Relaxed structures from a DFT study of the reaction O-GaEt2* + N2H4 → O-GaEt(NHNH2)* + C2H6 (co-reactant's ligand exchange; following O-H* + GaEt3 → O-GaEt2* + C2H6; the grafted Ga is bonded to one O and one OH of the surface) on α-cristobalite SiO2(101) with 4.9 single silanols per nm²

They can include metastable forms, forms that only their symmetry keeps from distorting, and reference structures, such as a clean host or a free molecule. Many lattices were held, and may come from another functional. Learned potentials proposed many of the starting structures, and made any amorphous part.

A slab (4 C, 1 Ga, 29 H, 2 N, 64 O and 32 Si atoms), relaxed in r2SCAN+rVV10 with the first 40 atoms held:
132
Lattice="12.8567 0 0 -2.0524 12.6918 0 0 0 25" pbc="T T F"
H 7.08 2.814 6
H 3.353 5.987 6
H -0.375 9.16 6
H 8.755 12.333 6
H 1.73 0.184 6.474
H 10.859 3.357 6.474
H 7.132 6.53 6.474
H 3.405 9.703 6.474
O 5.86 1.102 7.332
O 2.133 4.275 7.332
O 11.262 7.448 7.332
O 7.535 10.621 7.332
Si 6.589 2.542 7.355
Si 2.862 5.715 7.355
Si -0.866 8.888 7.355
Si 8.264 12.061 7.355
Si 2.254 0.294 7.843
O 9.266 0.518 7.774
Si 11.383 3.467 7.843
O 5.539 3.691 7.774
Si 7.656 6.64 7.843
O 1.812 6.864 7.774
Si 3.929 9.813 7.843
O 10.942 10.037 7.774
O 0 2.816 7.898
O 9.129 5.989 7.898
O 5.402 9.162 7.898
O 1.675 12.335 7.898
Si 5.232 0.017 8.345
O 2.383 1.84 8.29
Si 1.505 3.19 8.345
O 11.512 5.013 8.29
Si 10.634 6.363 8.345
O 7.785 8.186 8.29
Si 6.907 9.536 8.345
O 4.058 11.358 8.29
O 7.806 2.577 8.414
O 4.078 5.75 8.414
O 0.351 8.923 8.414
O 9.48 12.096 8.414
Si 10.777 11.24 8.837
Si 9.107 1.719 8.854
O 10.408 2.677 8.865
Si 5.376 4.891 8.86
O 6.681 5.846 8.867
Si 1.649 8.068 8.855
O 2.958 9.016 8.866
O -0.774 12.191 8.869
O 5.3 0.648 9.825
O 1.54 3.833 9.824
O 10.645 6.999 9.83
O 6.933 10.152 9.838
O 10.53 10.647 10.317
O 8.944 1.132 10.35
O 5.172 4.33 10.364
O 1.428 7.527 10.363
O 0.079 2.173 11.232
O 1.809 11.649 11.219
Si 4.63 0.377 11.264
Si 0.884 3.578 11.269
O 9.194 5.356 11.275
Si 9.992 6.763 11.284
O 5.507 8.496 11.304
Si 6.302 9.908 11.3
O 3.592 1.581 11.557
O -0.116 4.795 11.62
O 8.999 7.985 11.643
O 5.289 11.116 11.65
Si -1.749 10.864 11.804
Si 9.425 1.359 11.882
Si 5.649 4.499 11.907
Si 1.933 7.729 11.89
O -0.295 10.196 11.953
O 10.896 0.741 12.146
O 7.13 3.895 12.11
O 3.395 7.077 12.064
O 9.533 2.929 12.239
O -1.611 12.428 12.183
O 5.74 6.054 12.339
O 2.058 9.275 12.339
O 5.78 0.409 12.406
Si 12.451 1.104 12.357
O 2.043 3.561 12.398
Si 8.669 4.287 12.385
O 11.17 6.775 12.395
Si 4.931 7.447 12.407
O 7.475 9.936 12.417
Si 1.211 10.666 12.373
Si 3.355 2.667 12.733
O 8.37 0.589 12.834
O 4.62 3.669 12.849
Si -0.366 5.919 12.756
Si 8.823 9.125 12.782
O 10.096 10.131 12.839
Si 5.064 12.259 12.772
O 0.887 6.941 12.856
O -0.136 1.724 13.84
O 1.246 11.423 13.777
O 8.827 4.922 13.871
O 5.169 8.046 13.897
H 3.207 0.909 14.097
H 0.797 1.748 14.108
O 3.004 1.861 14.109
H 4.902 8.956 14.08
H 9.727 5.028 14.206
O -0.713 5.235 14.19
O 4.876 11.468 14.182
O 8.78 8.502 14.281
H -0.281 4.406 14.42
H 8.084 7.868 14.485
H -0.338 8.357 14.634
H -1.368 10.598 14.703
H 2.017 8.352 14.944
H 10.899 8.473 14.914
H 4.441 11.928 14.907
N -1.037 8.665 15.306
N -0.88 10.093 15.448
Ga 1.149 10.706 15.531
H 4.932 0.545 15.638
H 3.248 9.343 15.681
C 2.192 9.054 15.765
H -1.333 10.352 16.321
H 2.546 0.327 16.449
C 4.699 0.2 16.653
C 1.246 12.271 16.724
H 3.418 12.172 16.956
C 1.94 8.374 17.113
H 0.906 8.026 17.19
H 4.808 1.074 17.304
H 2.589 7.504 17.257
H 1.025 11.975 17.756
H 2.121 9.054 17.951

A slab (2 C, 1 Ga, 23 H, 2 N, 64 O and 32 Si atoms), relaxed in r2SCAN+rVV10 with the first 40 atoms held:
124
Lattice="12.8567 0 0 -2.0524 12.6918 0 0 0 25" pbc="T T F"
H 7.08 2.814 6
H 3.353 5.987 6
H -0.375 9.16 6
H 8.755 12.333 6
H 1.73 0.184 6.474
H 10.859 3.357 6.474
H 7.132 6.53 6.474
H 3.405 9.703 6.474
O 5.86 1.102 7.332
O 2.133 4.275 7.332
O 11.262 7.448 7.332
O 7.535 10.621 7.332
Si 6.589 2.542 7.355
Si 2.862 5.715 7.355
Si -0.866 8.888 7.355
Si 8.264 12.061 7.355
Si 2.254 0.295 7.843
O 9.267 0.518 7.774
Si 11.383 3.467 7.843
O 5.539 3.691 7.774
Si 7.656 6.64 7.843
O 1.812 6.864 7.774
Si 3.929 9.813 7.843
O 10.941 10.037 7.774
O 0 2.816 7.898
O 9.129 5.989 7.898
O 5.402 9.162 7.898
O 1.675 12.335 7.898
Si 5.232 0.017 8.345
O 2.383 1.84 8.29
Si 1.505 3.19 8.345
O 11.512 5.013 8.29
Si 10.634 6.363 8.345
O 7.785 8.186 8.29
Si 6.907 9.536 8.345
O 4.058 11.358 8.29
O 7.806 2.577 8.414
O 4.078 5.75 8.414
O 0.351 8.923 8.414
O 9.481 12.096 8.414
Si 9.107 1.719 8.856
O 10.407 2.676 8.866
Si 5.378 4.894 8.855
O 6.681 5.849 8.864
Si 1.651 8.065 8.852
O 2.955 9.02 8.865
Si 10.779 11.236 8.853
O -0.776 12.193 8.865
O 5.234 0.661 9.827
O 1.516 3.832 9.823
O 10.652 7.006 9.823
O 6.94 10.188 9.818
O 1.463 7.474 10.343
O 10.566 10.646 10.341
O 8.931 1.146 10.363
O 5.19 4.343 10.362
O 0.042 2.188 11.249
O 9.183 5.346 11.232
O 5.449 8.523 11.199
Si 6.249 9.929 11.242
O 1.683 11.731 11.237
Si 4.522 0.45 11.262
Si 0.838 3.602 11.264
Si 9.968 6.765 11.258
O 3.558 1.692 11.598
O -0.178 4.823 11.576
O 8.942 7.972 11.582
O 5.22 11.139 11.559
Si 9.391 1.367 11.904
Si 5.637 4.561 11.904
Si 1.914 7.731 11.879
Si 11.053 10.859 11.873
O -0.341 10.235 12.106
O 10.857 0.776 12.205
O 7.11 3.955 12.167
O 3.387 7.125 12.161
O 2.044 9.3 12.206
O -1.691 12.43 12.223
O 9.468 2.93 12.288
O 5.765 6.132 12.284
O 5.715 0.451 12.38
Si 12.424 1.13 12.393
O 1.984 3.637 12.399
Si 8.66 4.324 12.386
O 11.118 6.79 12.397
Si 4.932 7.509 12.365
O 7.389 9.957 12.389
Si 1.196 10.675 12.391
Si -0.403 5.937 12.733
Si 8.718 9.091 12.734
Si 4.986 12.283 12.665
O 8.317 0.555 12.829
Si 3.308 2.781 12.794
O 4.581 3.793 12.847
O 0.856 6.949 12.825
O 9.985 10.089 12.826
O 8.91 5.026 13.839
O 5.186 8.268 13.799
O 1.445 11.322 13.818
O -0.135 1.782 13.856
H 0.796 1.761 14.135
H 6.092 8.191 14.138
O 8.354 8.361 14.147
O 4.617 11.488 14.094
O 2.984 2.08 14.196
H 9.823 4.987 14.162
O -0.746 5.209 14.151
H 4.955 10.577 14.159
H -0.31 4.369 14.338
H 8.714 7.477 14.293
H 3.726 1.509 14.67
H 2.743 8.405 14.913
Ga 2.713 11.545 15.113
H 5.635 1.171 15.476
N 4.733 0.708 15.551
H 1.188 8.922 15.558
C 2.239 8.761 15.815
C 2.893 10.038 16.349
H 2.282 7.952 16.55
H 3.956 9.875 16.561
H 3.242 1.179 16.8
N 4.241 1.013 16.886
H 2.441 10.326 17.306
H 4.354 0.211 17.502

A slab (2 C, 1 Ga, 23 H, 2 N, 64 O and 32 Si atoms), relaxed in r2SCAN+rVV10 with the first 40 atoms held:
124
Lattice="12.8567 0 0 -2.0524 12.6918 0 0 0 25" pbc="T T F"
H 7.08 2.814 6
H 3.353 5.987 6
H -0.375 9.16 6
H 8.755 12.333 6
H 1.73 0.184 6.474
H 10.859 3.357 6.474
H 7.132 6.53 6.474
H 3.405 9.703 6.474
O 5.86 1.102 7.332
O 2.133 4.275 7.332
O 11.262 7.448 7.332
O 7.535 10.621 7.332
Si 6.589 2.542 7.355
Si 2.862 5.715 7.355
Si -0.866 8.888 7.355
Si 8.264 12.061 7.355
Si 2.254 0.295 7.843
O 9.267 0.518 7.774
Si 11.383 3.467 7.843
O 5.539 3.691 7.774
Si 7.656 6.64 7.843
O 1.812 6.864 7.774
Si 3.929 9.813 7.843
O 10.941 10.037 7.774
O 0 2.816 7.898
O 9.129 5.989 7.898
O 5.402 9.162 7.898
O 1.675 12.335 7.898
Si 5.232 0.017 8.345
O 2.383 1.84 8.29
Si 1.505 3.19 8.345
O 11.512 5.013 8.29
Si 10.634 6.363 8.345
O 7.785 8.186 8.29
Si 6.907 9.536 8.345
O 4.058 11.358 8.29
O 7.806 2.577 8.414
O 4.078 5.75 8.414
O 0.351 8.923 8.414
O 9.481 12.096 8.414
Si 1.645 8.066 8.849
Si 9.105 1.719 8.853
O 10.408 2.673 8.866
Si 5.376 4.895 8.863
O 6.685 5.842 8.865
O 2.956 9.013 8.868
Si 10.782 11.239 8.852
O -0.774 12.197 8.863
O 5.278 0.649 9.828
O 1.54 3.833 9.822
O 10.637 6.992 9.832
O 6.966 10.147 9.834
O 1.38 7.503 10.339
O 8.909 1.143 10.354
O 5.167 4.37 10.381
O 10.598 10.671 10.35
O 0.056 2.165 11.202
O 5.52 8.433 11.219
O 1.761 11.637 11.19
Si 4.587 0.362 11.252
Si 0.858 3.572 11.254
O 9.203 5.328 11.277
Si 9.983 6.751 11.284
Si 6.297 9.85 11.266
O 3.576 1.572 11.588
O -0.151 4.783 11.594
O 8.973 7.96 11.637
O 5.259 11.066 11.557
Si 9.384 1.344 11.89
Si 5.619 4.549 11.931
Si 1.898 7.684 11.859
Si 11.085 10.888 11.881
O 3.366 7.036 11.988
O 10.862 0.751 12.136
O 7.097 3.937 12.141
O -0.308 10.264 12.124
O 9.454 2.901 12.299
O 2.043 9.236 12.29
O -1.651 12.459 12.253
O 5.752 0.355 12.392
Si 12.411 1.135 12.356
O 2.011 3.553 12.391
Si 8.643 4.297 12.404
O 5.703 6.091 12.41
O 11.159 6.762 12.395
Si 4.871 7.485 12.383
O 7.42 9.895 12.428
Si 1.243 10.647 12.387
Si 3.33 2.684 12.742
Si 5.038 12.2 12.674
O 8.347 0.502 12.822
O 4.586 3.694 12.848
Si -0.385 5.893 12.752
O 0.882 6.897 12.849
Si 8.788 9.09 12.794
O 10.016 10.138 12.828
O -0.22 1.85 13.809
O 4.961 8.296 13.772
O 1.541 11.383 13.782
O 8.818 4.965 13.877
H 0.686 1.805 14.149
O 2.995 1.91 14.14
H 5.166 10.502 14.145
O 4.731 11.374 14.094
H 3.232 0.971 14.166
H -0.452 4.222 14.241
H 9.723 5.081 14.197
O -0.704 5.152 14.167
O 8.705 8.431 14.267
H 4.119 8.647 14.277
H 8.22 7.604 14.356
H 5.654 1.499 15.018
Ga 2.844 11.151 15.08
H 2.255 8.71 15.225
N 3.1 9.278 15.293
H 6.963 0.714 15.901
C 5.928 1.054 15.979
H 4.345 8.158 16.409
C 2.936 12.604 16.377
H 3.968 0.286 16.515
N 3.833 9.03 16.519
H 5.902 1.86 16.719
H 3.193 8.911 17.299
H 3.242 12.176 17.337

A slab (2 C, 1 Ga, 23 H, 2 N, 64 O and 32 Si atoms), relaxed in r2SCAN+rVV10 with the first 40 atoms held:
124
Lattice="12.8567 0 0 -2.0524 12.6918 0 0 0 25" pbc="T T F"
H 7.08 2.814 6
H 3.353 5.987 6
H -0.375 9.16 6
H 8.755 12.333 6
H 1.73 0.184 6.474
H 10.859 3.357 6.474
H 7.132 6.53 6.474
H 3.405 9.703 6.474
O 5.86 1.102 7.332
O 2.133 4.275 7.332
O 11.262 7.448 7.332
O 7.535 10.621 7.332
Si 6.589 2.542 7.355
Si 2.862 5.715 7.355
Si -0.866 8.888 7.355
Si 8.264 12.061 7.355
Si 2.254 0.295 7.843
O 9.267 0.518 7.774
Si 11.383 3.467 7.843
O 5.539 3.691 7.774
Si 7.656 6.64 7.843
O 1.812 6.864 7.774
Si 3.929 9.813 7.843
O 10.941 10.037 7.774
O 0 2.816 7.898
O 9.129 5.989 7.898
O 5.402 9.162 7.898
O 1.675 12.335 7.898
Si 5.232 0.017 8.345
O 2.383 1.84 8.29
Si 1.505 3.19 8.345
O 11.512 5.013 8.29
Si 10.634 6.363 8.345
O 7.785 8.186 8.29
Si 6.907 9.536 8.345
O 4.058 11.358 8.29
O 7.806 2.577 8.414
O 4.078 5.75 8.414
O 0.351 8.923 8.414
O 9.481 12.096 8.414
Si 9.108 1.719 8.855
O 10.407 2.677 8.866
Si 5.379 4.894 8.856
O 6.682 5.849 8.864
Si 1.651 8.065 8.852
O 2.955 9.02 8.865
Si 10.78 11.236 8.853
O -0.775 12.193 8.865
O 5.23 0.657 9.828
O 1.517 3.834 9.821
O 10.649 7.007 9.823
O 6.941 10.185 9.819
O 1.457 7.478 10.344
O 10.569 10.646 10.342
O 8.933 1.147 10.363
O 5.192 4.347 10.364
O 0.043 2.189 11.246
O 9.178 5.35 11.234
O 5.444 8.527 11.204
Si 6.248 9.931 11.242
Si 4.522 0.452 11.266
Si 0.837 3.604 11.262
Si 9.965 6.768 11.259
O 1.686 11.731 11.257
O 3.558 1.695 11.601
O -0.183 4.823 11.571
O 8.941 7.977 11.583
O 5.221 11.146 11.551
Si 9.393 1.37 11.904
Si 5.636 4.566 11.908
Si 1.91 7.727 11.88
Si 11.053 10.862 11.875
O -0.342 10.237 12.113
O 10.858 0.78 12.206
O 7.109 3.959 12.174
O 3.383 7.117 12.152
O 2.041 9.294 12.22
O -1.69 12.433 12.223
O 9.468 2.934 12.285
O 5.764 6.137 12.29
O 5.718 0.458 12.381
Si 12.425 1.134 12.393
O 1.982 3.642 12.396
Si 8.659 4.328 12.389
O 11.115 6.792 12.397
Si 4.924 7.511 12.367
O 7.384 9.958 12.392
Si 1.195 10.671 12.405
Si -0.408 5.934 12.731
Si 8.716 9.095 12.736
Si 4.989 12.287 12.66
O 8.32 0.558 12.829
Si 3.305 2.785 12.794
O 4.579 3.797 12.849
O 0.854 6.943 12.827
O 9.981 10.095 12.826
O 8.915 5.025 13.842
O 5.162 8.271 13.803
O 1.439 11.303 13.84
O -0.132 1.787 13.854
H 0.8 1.767 14.132
O -0.754 5.201 14.145
O 8.356 8.366 14.149
H 4.94 10.567 14.135
O 4.621 11.485 14.084
O 2.977 2.086 14.196
H 9.83 4.988 14.16
H 6.063 8.192 14.153
H -0.32 4.359 14.329
H 8.721 7.485 14.298
H 3.72 1.519 14.675
Ga 2.723 11.562 15.108
H 5.636 1.197 15.443
N 4.74 0.728 15.539
H 3.078 9.193 15.825
C 3.031 10.128 16.396
H 5.195 10.338 16.635
H 3.286 1.195 16.834
N 4.284 1.015 16.892
H 2.141 10.044 17.029
C 4.289 10.31 17.246
H 4.399 0.198 17.488
H 4.269 11.243 17.819
H 4.411 9.492 17.963

A slab (2 C, 1 Ga, 23 H, 2 N, 64 O and 32 Si atoms), relaxed in r2SCAN+rVV10 with the first 40 atoms held:
124
Lattice="12.8567 0 0 -2.0524 12.6918 0 0 0 25" pbc="T T F"
H 7.08 2.814 6
H 3.353 5.987 6
H -0.375 9.16 6
H 8.755 12.333 6
H 1.73 0.184 6.474
H 10.859 3.357 6.474
H 7.132 6.53 6.474
H 3.405 9.703 6.474
O 5.86 1.102 7.332
O 2.133 4.275 7.332
O 11.262 7.448 7.332
O 7.535 10.621 7.332
Si 6.589 2.542 7.355
Si 2.862 5.715 7.355
Si -0.866 8.888 7.355
Si 8.264 12.061 7.355
Si 2.254 0.294 7.843
O 9.266 0.518 7.774
Si 11.383 3.467 7.843
O 5.539 3.691 7.774
Si 7.656 6.64 7.843
O 1.812 6.864 7.774
Si 3.929 9.813 7.843
O 10.942 10.037 7.774
O 0 2.816 7.898
O 9.129 5.989 7.898
O 5.402 9.162 7.898
O 1.675 12.335 7.898
Si 5.232 0.017 8.345
O 2.383 1.84 8.29
Si 1.505 3.19 8.345
O 11.512 5.013 8.29
Si 10.634 6.363 8.345
O 7.785 8.186 8.29
Si 6.907 9.536 8.345
O 4.058 11.358 8.29
O 7.806 2.577 8.414
O 4.078 5.75 8.414
O 0.351 8.923 8.414
O 9.48 12.096 8.414
Si 1.643 8.066 8.846
Si 9.108 1.721 8.853
O 10.409 2.677 8.865
Si 5.378 4.891 8.854
O 6.678 5.85 8.866
O 2.957 9.009 8.87
Si 10.786 11.238 8.859
O -0.774 12.201 8.864
O 5.253 0.663 9.817
O 1.549 3.851 9.813
O 10.658 7.016 9.82
O 6.897 10.134 9.851
O 5.195 4.301 10.35
O 1.352 7.493 10.326
O 8.937 1.155 10.356
O 10.648 10.67 10.367
O 0.121 2.147 11.196
Si 0.878 3.577 11.245
O 9.183 5.37 11.223
Si 4.617 0.395 11.27
Si 9.995 6.772 11.265
Si 6.284 9.95 11.335
O 1.854 11.634 11.28
O 5.472 8.548 11.408
O 3.55 1.57 11.599
O -0.167 4.759 11.583
O 8.995 7.984 11.629
O 5.304 11.19 11.675
Si 1.911 7.641 11.833
Si 9.438 1.394 11.88
Si 5.671 4.5 11.886
O 3.375 6.963 11.885
Si -1.705 10.879 11.9
O 10.907 0.772 12.125
O 7.151 3.906 12.135
O 9.565 2.967 12.234
O -0.232 10.28 12.167
O 5.773 6.066 12.27
O 2.1 9.179 12.283
O -1.618 12.45 12.28
O 5.8 0.515 12.364
Si 12.457 1.134 12.357
O 2.038 3.605 12.374
Si 8.691 4.319 12.36
O 11.164 6.757 12.386
Si 4.858 7.391 12.365
O 7.486 9.978 12.423
Si 1.337 10.609 12.447
Si 3.341 2.712 12.727
Si -0.384 5.875 12.737
O 4.628 3.688 12.828
O 0.902 6.854 12.834
Si 8.81 9.114 12.779
O 10.085 10.107 12.843
Si 5.062 12.351 12.793
O 8.396 0.647 12.857
O -0.172 1.863 13.804
O 8.906 5.01 13.825
O 4.849 7.856 13.918
O 1.662 11.251 13.877
H 0.744 1.839 14.124
O 2.963 2 14.15
H 9.82 5.002 14.148
O -0.728 5.132 14.149
H -0.444 4.211 14.228
O 8.579 8.417 14.232
O 4.763 11.727 14.237
H 3.306 1.109 14.292
H 8.625 7.453 14.252
H 4.11 8.425 14.256
H 5.431 10.554 15.097
Ga 3.066 11.436 15.063
H 5.531 1.829 15.252
H 5.639 8.884 15.356
N 3.748 9.639 15.562
N 5.19 9.732 15.735
C 5.672 1.363 16.231
H 6.732 1.107 16.305
C 4.781 0.13 16.415
H 3.721 0.407 16.385
H 3.375 9.137 16.362
H 5.495 9.926 16.688
H 5.459 2.128 16.985
H 2.885 12.387 17.41

A slab (2 C, 1 Ga, 23 H, 2 N, 64 O and 32 Si atoms), relaxed in r2SCAN+rVV10 with the first 40 atoms held:
124
Lattice="12.8567 0 0 -2.0524 12.6918 0 0 0 25" pbc="T T F"
H 7.08 2.814 6
H 3.353 5.987 6
H -0.375 9.16 6
H 8.755 12.333 6
H 1.73 0.184 6.474
H 10.859 3.357 6.474
H 7.132 6.53 6.474
H 3.405 9.703 6.474
O 5.86 1.102 7.332
O 2.133 4.275 7.332
O 11.262 7.448 7.332
O 7.535 10.621 7.332
Si 6.589 2.542 7.355
Si 2.862 5.715 7.355
Si -0.866 8.888 7.355
Si 8.264 12.061 7.355
Si 2.254 0.295 7.843
O 9.267 0.518 7.774
Si 11.383 3.467 7.843
O 5.539 3.691 7.774
Si 7.656 6.64 7.843
O 1.812 6.864 7.774
Si 3.929 9.813 7.843
O 10.941 10.037 7.774
O 0 2.816 7.898
O 9.129 5.989 7.898
O 5.402 9.162 7.898
O 1.675 12.335 7.898
Si 5.232 0.017 8.345
O 2.383 1.84 8.29
Si 1.505 3.19 8.345
O 11.512 5.013 8.29
Si 10.634 6.363 8.345
O 7.785 8.186 8.29
Si 6.907 9.536 8.345
O 4.058 11.358 8.29
O 7.806 2.577 8.414
O 4.078 5.75 8.414
O 0.351 8.923 8.414
O 9.481 12.096 8.414
Si 9.109 1.72 8.855
O 10.408 2.678 8.866
Si 5.379 4.894 8.854
O 6.681 5.85 8.864
Si 1.651 8.064 8.851
O 2.953 9.022 8.865
Si 10.779 11.237 8.852
O -0.775 12.192 8.866
O 5.225 0.654 9.829
O 1.518 3.838 9.819
O 10.657 7.011 9.821
O 6.925 10.19 9.821
O 1.468 7.46 10.338
O 10.558 10.65 10.34
O 8.946 1.15 10.366
O 5.194 4.331 10.356
O 9.184 5.354 11.226
O 5.436 8.541 11.219
Si 4.524 0.457 11.272
O 0.07 2.181 11.253
Si 0.849 3.606 11.264
Si 9.972 6.771 11.255
Si 6.243 9.943 11.254
O 1.687 11.738 11.282
O 3.558 1.7 11.602
O -0.182 4.814 11.578
O 8.946 7.978 11.578
O 5.228 11.158 11.593
Si 9.411 1.38 11.904
Si 5.65 4.559 11.895
Si 1.922 7.714 11.872
Si 11.055 10.853 11.871
O -0.342 10.217 12.085
O 10.875 0.787 12.215
O 7.122 3.949 12.16
O 3.393 7.108 12.165
O 2.051 9.285 12.188
O -1.679 12.422 12.232
O 9.493 2.945 12.28
O 5.783 6.132 12.255
O 5.724 0.481 12.378
Si 12.445 1.129 12.398
O 1.999 3.658 12.393
Si 8.669 4.33 12.38
O 11.12 6.791 12.395
Si 4.938 7.501 12.369
O 7.393 9.962 12.392
Si 1.191 10.648 12.399
Si -0.403 5.934 12.731
Si 8.72 9.093 12.733
Si 4.993 12.321 12.683
O 8.334 0.583 12.834
Si 3.319 2.794 12.794
O 4.595 3.802 12.848
O 0.861 6.94 12.821
O 9.989 10.088 12.829
O 8.914 5.033 13.834
O 5.197 8.217 13.819
O -0.1 1.779 13.86
O 1.407 11.234 13.858
H 0.844 1.814 14.1
H 6.112 8.159 14.136
O 8.359 8.355 14.143
O 4.62 11.573 14.133
O 2.986 2.108 14.198
H 9.828 4.997 14.154
O -0.747 5.21 14.152
H -0.313 4.369 14.336
H 8.713 7.467 14.277
H 5.038 10.708 14.27
H 3.682 1.492 14.718
H 2.658 8.282 14.835
Ga 2.687 11.408 15.151
N 4.331 0.519 15.665
H 2.4 0.044 15.828
C 2.348 8.606 15.83
H 1.268 8.773 15.797
H 5.02 0.891 16.315
H 4.183 9.682 16.269
C 3.102 9.863 16.267
N 3.147 0.178 16.51
H 2.535 7.773 16.515
H 2.886 1.034 16.996
H 2.833 10.144 17.29
